Calculated properties

| crystal | symmetry | theory | volume [Å³ per atom] |
|---|---|---|---|
| HfZr2N3 | P-6m2 | HSE12s | 11.7 |